DFT results

| Formula | Symmetry | System | Method | Remark | Result |
|---|---|---|---|---|---|
| monoclinic HfO2 | No. 14 | nearest-neighbor Zr_Hf–S_O pair | HSE06 | shallow levels aren't counted | lowest stable charge state q_min -1 e |
| BaSrMnSe3 | No. 62 | (001) facet, Mn-terminated, with Se beneath, from the bulk band edges | HSE06 | - | E_vac − E_VBM 5.4 eV |